Calculations on RbV2F6 in Fm-3m with r2SCAN+U yield a magnetic moment per atom of 0.00 μ_B/atom.
Calculations on RaLaCuSe3 in Cmcm with r2SCAN meta-GGA yield a magnetic moment per atom of 0.00 μ_B/atom.
With r2SCAN+rVV10, we obtain for CoFeO2(OH)2 in P21/c a magnetic moment per atom of 0.00 μ_B/atom.
With r2SCAN meta-GGA, we obtain for SmTl9 in C2/m (remark: 4f moments left out) a magnetic moment per atom of 0.00 μ_B/atom.
Calculations on diboron trioxide (B2O3) in Ccc2 with r2SCAN meta-GGA yield a magnetic moment per atom of 0.00 μ_B/atom.
With GGA-PBE, we obtain for Dy2O2IBr in Pmma (remark: 4f moments left out) a magnetic moment per atom of 0.00 μ_B/atom.
With r2SCAN meta-GGA, we obtain for CaAl2P2 in P63/mmc a magnetic moment per atom of 0.00 μ_B/atom.
Calculations on Be3P2 in I-42d with r2SCAN meta-GGA yield a magnetic moment per atom of 0.00 μ_B/atom.
With HSE06 hybrid DFT, we obtain for CsTlSe in F-43m a magnetic moment per atom of 0.00 μ_B/atom.
Calculations on cubic lutetium digermanate with GGA-PBEsol yield a magnetic moment per atom of 0.00 μ_B/atom.
Calculations on CsPdPS4 in I4/mcm with r2SCAN+rVV10 yield a magnetic moment per atom of 0.00 μ_B/atom.
With GGA-PBE, we obtain for potassium tetraselenoantimonate (K3SbSe4) in R3c a magnetic moment per atom of 0.00 μ_B/atom.
With r2SCAN+U, we obtain for Lu2CuTiO6 in P21/c a magnetic moment per atom of 0.00 μ_B/atom.
With r2SCAN meta-GGA, we obtain for MgIrGe in P4/nmm a magnetic moment per atom of 0.00 μ_B/atom.
Calculations on Pd5In4 in P-3m1 with r2SCAN meta-GGA yield a magnetic moment per atom of 0.00 μ_B/atom.
With r2SCAN+rVV10, we obtain for SrV2F12 in P-4m2 a magnetic moment per atom of 0.00 μ_B/atom.